{"formula": "HfZrCN", "sg": "I-4m2", "xc": "optB88-vdW", "density of states N(E) averaged over approximately E_F ± 0.4 eV [states/eV per atom]": 0.244}
{"formula": "Hf3Si2", "sg": "P4/mbm", "case": "neutral hafnium self-interstitial, periodic cell with 30 atoms", "xc": "DFT (r2SCAN)", "density of states N(E) averaged over approximately E_F ± 0.4 eV [states/eV per atom]": 0.463}
{"formula": "NbW2S3Te3", "sg": "Cm", "case": "arsenic atom occupying a sulfur lattice site (site 2 of 3), 1 out of 9", "xc": "hybrid DFT (HSE06)", "density of states N(E) averaged over approximately E_F ± 0.4 eV [states/eV per atom]": 0.234}
{"formula": "B2 RhAl", "case": "molybdenum atom occupying an aluminum lattice site, 1 out of 16", "xc": "DFT (r2SCAN)", "density of states N(E) averaged over approximately E_F ± 0.4 eV [states/eV per atom]": 0.411, "spin polarisation near the Fermi level [%]": 18.00, "highest spin moment of any atom [μ_B]": 1.458}
{"formula": "ScHf5N5", "sg": "P-1", "case": "selenium atom occupying a nitrogen lattice site (site 1 of 3), 1 out of 15", "xc": "DFT (LDA)", "density of states N(E) averaged over approximately E_F ± 0.4 eV [states/eV per atom]": 0.340}
{"formula": "LaCo2BP", "sg": "I4mm", "xc": "r2SCAN-L", "density of states N(E) averaged over approximately E_F ± 0.4 eV [states/eV per atom]": 0.614}
{"formula": "Ba3Sc2ZrO9", "sg": "P-3m1", "case": "Mg substituting for Sc, 16.7% Mg", "xc": "TM", "density of states N(E) averaged over approximately E_F ± 0.4 eV [states/eV per atom]": 0.874}
{"formula": "La2Rh3Zn", "sg": "R-3m", "xc": "optPBE-vdW", "density of states N(E) averaged over approximately E_F ± 0.4 eV [states/eV per atom]": 0.505}
{"formula": "TaNb7N5", "sg": "Amm2", "xc": "DFT (PBEsol)", "density of states N(E) averaged over approximately E_F ± 0.4 eV [states/eV per atom]": 0.523}
{"formula": "CuIrCl6", "sg": "C2/m", "case": "neutral iridium-site vacancy, periodic cell with 32 atoms", "xc": "optB88-vdW", "density of states N(E) averaged over approximately E_F ± 0.4 eV [states/eV per atom]": 1.015, "spin polarisation near the Fermi level [%]": -4.27, "net spin magnetisation per cell [μ_B]": 1.622, "highest spin moment of any atom [μ_B]": 0.363}
{"formula": "MnAl", "sg": "P4/mmm", "case": "mercury atom occupying an aluminum lattice site, 1 out of 16", "xc": "hybrid DFT (HSE06)", "density of states N(E) averaged over approximately E_F ± 0.4 eV [states/eV per atom]": 0.411, "spin polarisation near the Fermi level [%]": -44.23, "net spin magnetisation per cell [μ_B]": 54.55, "highest spin moment of any atom [μ_B]": 3.645}
{"formula": "Ta3Mo", "sg": "P-1", "case": "neutral tantalum on the molybdenum site, periodic cell with 32 atoms", "xc": "AM05", "density of states N(E) averaged over approximately E_F ± 0.4 eV [states/eV per atom]": 1.071}
{"formula": "Mg3Ga", "sg": "Pmmn", "case": "neutral Mg vacancy (site 1 of 2), 32-atom cell", "xc": "DFT (LDA)", "density of states N(E) averaged over approximately E_F ± 0.4 eV [states/eV per atom]": 0.366}
{"formula": "La2Rh4AlGe3", "sg": "P-4m2", "case": "neutral aluminum self-interstitial, periodic cell with 30 atoms", "xc": "OFR2", "density of states N(E) averaged over approximately E_F ± 0.4 eV [states/eV per atom]": 0.526}
{"formula": "Mo3Rh5", "sg": "Amm2", "case": "neutral rhodium-site vacancy (site 2 of 3), periodic cell with 32 atoms", "xc": "HISS", "density of states N(E) averaged over approximately E_F ± 0.4 eV [states/eV per atom]": 0.551}
{"formula": "Lu2Pt", "sg": "Pnma", "case": "(010) surface, 9.2 Å film", "xc": "HSEsol", "density of states N(E) averaged over approximately E_F ± 0.4 eV [states/eV per atom]": 0.689}
{"formula": "In7AlPSb7", "sg": "Pm", "case": "mercury atom occupying an indium lattice site (site 6 of 7), with 14.3% mercury", "xc": "DFT (PBEsol)", "density of states N(E) averaged over approximately E_F ± 0.4 eV [states/eV per atom]": 0.388}
{"formula": "Fe2Bi5O12", "sg": "P-1", "case": "Se substituting for O (site 3 of 4), 1 in 24", "xc": "DFT (r2SCAN)", "remark": "not the ground state; doubtful: the cells may differ in a second way, such as a distortion that only some of them made, so their differences needn't come from the stated change", "density of states N(E) averaged over approximately E_F ± 0.4 eV [states/eV per atom]": 0.106, "spin polarisation near the Fermi level [%]": -10.49, "highest spin moment of any atom [μ_B]": 3.168}
{"formula": "ScZr3Sn2", "sg": "P-4m2", "xc": "DFT (r2SCAN)", "density of states N(E) averaged over approximately E_F ± 0.4 eV [states/eV per atom]": 0.808}
{"formula": "B11 TiAu", "sg": "P4/nmm", "case": "cadmium atom occupying a titanium lattice site, 1 out of 16", "xc": "WC", "density of states N(E) averaged over approximately E_F ± 0.4 eV [states/eV per atom]": 0.711}
{"formula": "Sc4RhNi2Zn", "sg": "R-3m", "case": "cadmium atom occupying a zinc lattice site, 1 out of 4", "xc": "DFT (r2SCAN)", "density of states N(E) averaged over approximately E_F ± 0.4 eV [states/eV per atom]": 0.621}
{"formula": "Ti8Ta2Rh", "sg": "P-1", "xc": "r2SCAN+rVV10", "density of states N(E) averaged over approximately E_F ± 0.4 eV [states/eV per atom]": 1.211}
{"formula": "CoNi2Sb", "sg": "P4/mmm", "xc": "hybrid DFT (HSE06)", "density of states N(E) averaged over approximately E_F ± 0.4 eV [states/eV per atom]": 0.498}
{"formula": "L12-ordered Au3Cu", "xc": "WC", "density of states N(E) averaged over approximately E_F ± 0.4 eV [states/eV per atom]": 0.301}
{"formula": "Ta2CrFe3", "sg": "R-3m", "xc": "AM05", "density of states N(E) averaged over approximately E_F ± 0.4 eV [states/eV per atom]": 1.322, "spin polarisation near the Fermi level [%]": -9.12, "highest spin moment of any atom [μ_B]": 0.446}
{"formula": "B2 NiAl", "sg": "Pm-3m", "xc": "DFT (LDA)", "density of states N(E) averaged over approximately E_F ± 0.4 eV [states/eV per atom]": 0.408}
{"formula": "Mn2CoPd2Ni3", "sg": "Pmm2", "xc": "DFT (r2SCAN)", "density of states N(E) averaged over approximately E_F ± 0.4 eV [states/eV per atom]": 0.605, "spin polarisation near the Fermi level [%]": -45.66, "highest spin moment of any atom [μ_B]": 3.962}
{"formula": "BaAu2Ga2", "sg": "P4/nmm", "case": "neutral Ba vacancy, 40-atom cell", "xc": "r2SCAN+SOC", "density of states N(E) averaged over approximately E_F ± 0.4 eV [states/eV per atom]": 0.500}
{"formula": "Sc2Cu2Si3", "sg": "P21/m", "xc": "DFT (r2SCAN)", "density of states N(E) averaged over approximately E_F ± 0.4 eV [states/eV per atom]": 0.270}
{"formula": "Rh4InSe8", "sg": "I-4m2", "case": "sulfur atom occupying a selenium lattice site (4-fold site), 1 out of 16", "xc": "HISS", "density of states N(E) averaged over approximately E_F ± 0.4 eV [states/eV per atom]": 0.421}
{"formula": "ordered Sn0.375Si0.125Ge0.5", "sg": "Cm", "case": "neutral tin-site vacancy (site 1 of 6), periodic cell with 48 atoms", "xc": "HISS", "remark": "doubtful: a label or description may not fit the structure that was computed", "density of states N(E) averaged over approximately E_F ± 0.4 eV [states/eV per atom]": 0.099}
{"formula": "Nb4ZnSi", "sg": "P4/mcc", "xc": "OFR2", "density of states N(E) averaged over approximately E_F ± 0.4 eV [states/eV per atom]": 0.714}